DFT results

- MgP₂ (Pna2₁, No. 33), on the lattice of HgP2: DSH calculated E_gap 2.26 eV
- Zr3Zn (Pm-3n): TPSS calculated E_gap 0.00 eV
- PbZn4Te5 (Imm2), on the lattice of HgZn4Te5: GW (G₀W₀@r2SCAN) calculated E_gap 1.35 eV
- SrNi2Al3 (P6/mmm): PBEsol+DMFT calculated E_gap 0.00 eV